Computed values

PBEsol+D3(BJ) predicts that orthorhombic copper indium selenide Cu3InSe6 [Cmmm] has an electronic density of states near the Fermi level (within about 0.2 eV) of 0.696 states/eV per atom.

hybrid DFT (HSE06) predicts that trigonal Pd-Au-Al compound PdAuAl2 [P-3m1] (on the lattice of PdAuIn2) has an electronic density of states near the Fermi level (within about 0.2 eV) of 0.372 states/eV per atom and a Fermi velocity averaged over the Fermi surface of 9.976 10⁵ m/s.

LAK gives Fe2TeSeS2 [Pm] an electronic density of states near the Fermi level (within about 0.2 eV) of 0.108 states/eV per atom.

OFR2 gives KPbTa2O6 [Fm-3m] (+1% uniaxial strain along [110]) an electronic density of states near the Fermi level (within about 0.2 eV) of 0.249 states/eV per atom.

r2SCAN+rVV10 gives orthorhombic Au-Cu-Ni-Bi compound Au2Cu3NiBi2 [Amm2] an electronic density of states near the Fermi level (within about 0.2 eV) of 0.393 states/eV per atom.

DFT (r2SCAN) predicts that monoclinic Ga4NAs3 [Cm] (at 5 GPa) has an electronic density of states near the Fermi level (within about 0.2 eV) of 0.025 states/eV per atom.

vdW-DF-C09 gives orthorhombic lanthanum zirconium silver nitride LaZrAgN [Cmcm] (+2% biaxial strain in the (100) plane) an electronic density of states near the Fermi level (within about 0.2 eV) of 0.627 states/eV per atom.

TM gives WCo2 [Fd-3m] (no spin) an electronic density of states near the Fermi level (within about 0.2 eV) of 1.599 states/eV per atom.

DFT-PBEsol gives tetragonal cerium iridium palladium silicide Ce2Ir3PdSi4 [P-4m2] (at 5 GPa) (remark: doubtful: the average over energy may be far from the value at the Fermi level itself, and can even change the other way) an electronic density of states near the Fermi level (within about 0.2 eV) of 0.986 states/eV per atom.

DFT-PBEsol gives ScNi4Zn [F-43m] (+1.5% biaxial strain in the (001) plane, other dimensions held) an electronic density of states near the Fermi level (within about 0.2 eV) of 0.667 states/eV per atom, an E(ε) − E(0) of 6.403 meV/atom and a mean in-plane stress (negative in compression) of 5.321 GPa.

HISS predicts that tetragonal Ag-Au compound Ag5Au2 [I4/mmm] (+2% biaxial strain in the (100) plane, other dimensions held) (remark: doubtful: the k-mesh, or the interpolation on it, may be too coarse) has an electronic density of states near the Fermi level (within about 0.2 eV) of 0.186 states/eV per atom.

DFT (r2SCAN) predicts that ScAuSn5 [P4/mmm] (remark: doubtful) has an electronic density of states near the Fermi level (within about 0.2 eV) of 0.478 states/eV per atom.

PBEsol+SOC predicts that LaRuSi2 [Cmcm] has an electronic density of states near the Fermi level (within about 0.2 eV) of 0.476 states/eV per atom.

hybrid DFT (HSE06) predicts that MnNi5 [P-62m] (-2.25% biaxial strain in the (0001) plane, other dimensions held) has an electronic density of states near the Fermi level (within about 0.2 eV) of 0.350 states/eV per atom, a spin polarization near E_F of -40.26 % and a maximum local spin moment of 3.965 Bohr magnetons.

DFT (r2SCAN) predicts that Rh8Cu [I4/mmm] has an electronic density of states near the Fermi level (within about 0.2 eV) of 1.646 states/eV per atom, a G_H of 126.7 GPa, an E_VRH of 327.5 GPa, an elastic stiffness coefficient c11 of 448.8 GPa, an elastic stiffness coefficient c12 of 142.2 GPa and an elastic stiffness coefficient c13 of 197.4 GPa.

DFT (LDA) gives orthorhombic Sn4CuLiZrHf [Pmm2] an electronic density of states near the Fermi level (within about 0.2 eV) of 0.481 states/eV per atom.

DFT-PBEsol predicts that tetragonal samarium nickel ruthenium germanide SmNiRuGe2 [I-4m2] (at 3 GPa) has an electronic density of states near the Fermi level (within about 0.2 eV) of 2.000 states/eV per atom, a spin polarization near E_F of 78.04 % and a maximum local spin moment of 5.538 Bohr magnetons.

MS-B86bl gives Pt2Co5Cu [Cmmm] an electronic density of states near the Fermi level (within about 0.2 eV) of 0.807 states/eV per atom, a spin polarization near E_F of -60.85 % and a maximum local spin moment of 1.921 Bohr magnetons.

HSE03 gives ZrWV2C4 [C2/m] an electronic density of states near the Fermi level (within about 0.2 eV) of 0.344 states/eV per atom.

HSE12s gives cubic Mg-In compound MgIn7 [Fm-3m] (remark: doubtful) an electronic density of states near the Fermi level (within about 0.2 eV) of 0.481 states/eV per atom.

DFT (LDA) gives monoclinic Mg-Au-Ag compound Mg2Au3Ag4 [C2/m] (at 5 GPa) an electronic density of states near the Fermi level (within about 0.2 eV) of 0.234 states/eV per atom.

hybrid DFT (HSE06) gives orthorhombic tungsten niobium oxide WNb2O6 [C222] an electronic density of states near the Fermi level (within about 0.2 eV) of 0.433 states/eV per atom.

DFT-PBEsol predicts that tetragonal niobium titanium nitride NbTiN [P4/nmm] has an electronic density of states near the Fermi level (within about 0.2 eV) of 0.403 states/eV per atom, a G_H of 96.76 GPa, an E_VRH of 252.2 GPa, an elastic stiffness coefficient c11 of 385.8 GPa, an elastic stiffness coefficient c12 of 188.0 GPa and an elastic stiffness coefficient c13 of 139.9 GPa.

DFT (r2SCAN) predicts that monoclinic Ni3CoGe2Si2 [Pm] has an electronic density of states near the Fermi level (within about 0.2 eV) of 0.288 states/eV per atom.